Ca3Ni3Cu (space group Cmcm) by DFT (r2SCAN) -> ρλ product along the least favorable axis 21.9 ×10⁻¹⁶ Ω m²
CuYSi (space group P6_3/mmc, No. 194) by DFT (r2SCAN) -> ρλ product along the least favorable axis 34.0 ×10⁻¹⁶ Ω m²